{"formula": "RuNbP (0 0 1)", "sg": "Pnma", "case": "film 14.3 angstroms in thickness", "xc": "HSEsol", "electronic DOS in a window of about ±0.2 eV centered on the Fermi energy [states/eV per atom]": 0.308}
{"formula": "Ti2Ge", "sg": "P4/nmm", "case": "Hf_Ti (5-fold site), sublattice concentration 1/16", "xc": "HISS", "electronic DOS in a window of about ±0.4 eV centered on the Fermi energy [states/eV per atom]": 0.595}
{"formula": "Pb7S2Se2Te3", "sg": "P-1", "xc": "HISS+SOC", "computed minimum vertical band gap [eV]": 0.228}
{"formula": "hcp Sn (11-20)", "sg": "P63/mmc", "case": "film 8.4 angstroms in thickness", "xc": "r2SCAN", "mean nearest-neighbor separation [Å]": 3.158, "geometric slab thickness excluding atomic radii [Å]": 6.196, "shortest interatomic contact [Å]": 3.098}
{"formula": "Ta6SbAs8P3", "sg": "Cm", "case": "intermediate pair", "xc": "HSE06", "electronic DOS in a window of about ±0.4 eV centered on the Fermi energy [states/eV per atom]": 0.095}
{"formula": "ZnRhSr2", "sg": "R3m", "xc": "MACE-MPA-0 (machine-learned potential)", "heat of formation [eV atom⁻¹]": -0.37}
{"formula": "Ru4Y5Ca (1 0 1)", "sg": "P4/mmm", "case": "film 10.0 angstroms in thickness", "xc": "optB88-vdW", "electronic DOS in a window of about ±0.2 eV centered on the Fermi energy [states/eV per atom]": 0.971}
{"formula": "UNaKCsCl6", "sg": "F-43m", "xc": "HSE06", "remark": "doubtful: it includes the strain energy of another functional's geometry", "ΔH_mix relative to Cs2NaUCl6 (Fm-3m) and K2NaUCl6 (Fm-3m) [meV atom⁻¹]": 0.910}
{"formula": "TiNi3Si4", "sg": "Pm", "case": "neutral Ti vacancy, 32-atom cell, from the pure elements", "xc": "r2SCAN", "ΔEf [eV]": 2.18}
{"formula": "ordered In0.25Al0.25Ga0.5P0.75As0.25", "sg": "Pm", "xc": "PET-OMat-S (machine-learned potential)", "volume per atom [Å³ per atom]": 22.9}
{"formula": "Pd2Y3", "sg": "R-3", "xc": "PBEsol", "electronic DOS in a window of about ±0.4 eV centered on the Fermi energy [states/eV per atom]": 1.003}
{"formula": "In2PtLi", "sg": "Fm-3m", "case": "v_In^{0}, 32-atom simulation cell", "xc": "r2SCAN", "mean outward displacement of first-shell atoms from the defect site [Å]": -0.514, "maximum displacement of a host atom from its unrelaxed position [Å]": 1.065}
{"formula": "antiperovskite InTi3N", "case": "Bi_In, sublattice concentration 1/8", "xc": "optB86b-vdW", "remark": "doubtful: the moment doesn't fit the electron count, so bands are partly filled on this k-mesh", "total spin magnetic moment of the cell [μB]": 2.476, "maximum local spin moment [μB]": 0.219}
{"formula": "ordered InTe0.5Se0.375S0.125", "sg": "P3m1", "case": "Te_Se^{0} (site 2 of 3), 48-atom simulation cell", "xc": "rVV10", "mean outward displacement of first-shell atoms from the defect site [Å]": 0.130, "maximum displacement of a host atom from its unrelaxed position [Å]": 0.134}
{"formula": "chalcopyrite SnCdAs2", "case": "Cu_Sn, sublattice concentration 1/8", "xc": "LDA", "substitution energy [eV]": 1.62}
{"formula": "Ag2RbCl3", "case": "film, in (010) orientation,, thickness t ≈ 8 Å (ordered-cell indices)", "xc": "LDA", "computed band-gap energy [eV]": 1.99}